Sc4Sb2PS [Cmmm]
functional: PET-MAD-S 1.6 (machine-learned potential)
speed of sound (shear waves, polycrystal): 3.319 km s⁻¹
Debye temperature from elastic constants: 389.7 K

Mo3Ge4Si2 [C2/m], neutral point defect V_Mo (next to 5 Ge and 5 Si), 27-atom cell, μi = μi(pure element)
functional: r2SCAN meta-GGA
energy of formation: 3.21 eV

Zr2HfSe3Te3 [Cm]
functional: DFT-LDA
calculated bandgap: 0.00 eV

Zn2Cu2Ca [I4/mmm]
functional: DFT-LDA
density of states N(E) averaged over approximately EF ± 0.4 eV: 0.442 states/eV per atom

LuHOSe (0 1 0) [P21/m], 7.8 Å thick layer
functional: AM05
remark: doubtful: it includes the strain energy of another functional's geometry
E_surf: 0.71 J/m^2

Au3Lu (1 0 0) [Pmmn], 7.4 Å thick layer
functional: HSE06 hybrid DFT
calculated bandgap: 0.00 eV

Ta2WVS8 [Pmm2], neutral F interstitial, 24-atom cell
functional: HISS
total spin magnetic moment of the cell: 1 μB
maximum local spin moment: 1.522 μB

Nb2Se3 [P3m1], sheet, 1 layer thick
functional: r2SCAN meta-GGA
remark: doubtful: it includes the strain energy of another functional's geometry
ΔHf: -0.92 eV atom⁻¹

ordered Sn0.4Ge0.6S0.4Se0.6 [Cm], neutral point defect V_Ge (next to 2 S and 4 Se), 30-atom cell, μi = μi(pure element)
functional: DFT-LDA
remark: doubtful: it includes the strain energy of another functional's geometry
energy of formation: 0.54 eV

ordered CrS1.5Se0.5 [P3m1], neutral point defect V_Se, 24-atom simulation cell
functional: r²SCAN+rVV10
remark: doubtful
average displacement of first-nearest-neighbor atoms away from the defect site: 0.165 Å
maximum host-atom displacement Δr_max: 0.299 Å

4H-SnS2 [P63mc], Se substituting for Sn, 5.56% Se
functional: HSE06+D3
remark: doubtful: two programs disagree under rVV10
c: 12.17 Å

RhRuCa2O6 [C2/m]
functional: WC
density of states N(E) averaged over approximately EF ± 0.2 eV: 0.695 states/eV per atom
maximum local spin moment: 0.000 μB

MoPd2 [Cmcm], (100) surface, 4.1 Å film
functional: DFT-LDA
WF: 5.42 eV

ordered Na0.5Li0.5Ta0.5Nb0.5Te2 [C2/m]
functional: r2SCAN meta-GGA
calculated bandgap: 0.62 eV

PdVNb6 [I4/mmm], point defect W_V, 1/4 substitution
functional: r2SCAN meta-GGA
density of states N(E) averaged over approximately EF ± 0.4 eV: 0.950 states/eV per atom

AgCu4F8 [C2/m], neutral Ag-on-Cu antisite (site 1 of 2), 26-atom cell, from the pure elements
functional: r2SCAN meta-GGA
energy of formation: 0.73 eV

HfPTe [C2/m], neutral point defect P_i, 30-atom simulation cell
functional: DFT (PBEsol)
density of states N(E) averaged over approximately EF ± 0.4 eV: 0.285 states/eV per atom

GaLa2N3 (0 0 1) [C2/c], 5.9 Å thick layer
functional: PET-OMat-S (machine-learned potential)
E_surf: 1.15 J/m^2

SiN2 [Pa-3], (110) surface, 6.3 Å film
functional: PET-OMat-S (machine-learned potential)
E_surf: 4.04 J/m^2

zinc-blende InP, point defect Sb_In, 1/16 substitution
functional: PET-OMat-S (machine-learned potential)
substitution energy: 1.71 eV

Al2GaBP4 [P3m1], neutral point defect V_B, 32-atom cell, μi = μi(pure element)
functional: MACE-MPA-0 (machine-learned potential)
remark: doubtful: the cell, or its vacuum, may be too small for this result
energy of formation: 0.18 eV

PtNi2Zr5 [P-4m2]
functional: PBEsol+DMFT
largest long-lived d-shell local moment in the paramagnetic state: 0.061 μB
instantaneous d-shell moment (maximum over sites): 1.067 μB
quasiparticle mass renormalization: 1.102

Pt3Sr4P [Pmm2], point defect Na_Sr (next to 4 P and 3 Pt), 1/16 substitution
functional: HSE06 hybrid DFT
density of states N(E) averaged over approximately EF ± 0.4 eV: 0.212 states/eV per atom

Ni2PtCo [P4mm], point defect Ir_Pt, 1/8 substitution
functional: r2SCAN meta-GGA
density of states N(E) averaged over approximately EF ± 0.4 eV: 1.057 states/eV per atom
spin polarization near the Fermi level: -66.05 %
total spin magnetic moment of the cell: 30.96 μB
maximum local spin moment: 2.065 μB

InAu2 (1 0 1) [I4/mcm], 13.6 Å thick layer
functional: GAM
remark: doubtful: it includes the strain energy of another functional's geometry
E_surf: 0.30 J/m^2

Al3Ti2Hf2 [Cmmm], neutral point defect V_Al, 28-atom cell, μi = μi(pure element)
functional: PET-OMat-S (machine-learned potential)
energy of formation: 2.51 eV

RhPdZnGa, (110) film, about 8 Å thick, with Cd for the outermost Ga
functional: BLYP
remark: doubtful
density of states N(E) averaged over approximately EF ± 0.2 eV: 0.442 states/eV per atom

Ag2GeS2Te (0 1 0) [Imm2], 17.8 Å thick layer
functional: HSE06 hybrid DFT
calculated smallest valence-to-conduction band gap at the same k-point: 1.077 eV

Ga2Mg3GeO8 [Cm], neutral point defect V_O (site 8 of 8), 28-atom cell, μi = μi(pure element)
functional: r²SCAN+D3(BJ)-ATM
energy of formation: 6.37 eV

Ir3Se2Te4 [C2/m]
functional: N12
density of states N(E) averaged over approximately EF ± 0.2 eV: 0.183 states/eV per atom

MgCd6HgTe8 [P1], neutral Te vacancy (site 1 of 8), 32-atom cell
functional: DFT (PBEsol)
calculated widest DOS gap near the Fermi level EF: 0.780 eV
calculated highest occupied to lowest unoccupied eigenvalue gap: 0.780 eV

Ga4Ag5 (1 1 0) [I4/mmm], 21.0 Å thick layer
functional: r2SCAN meta-GGA
calculated bandgap: 0.00 eV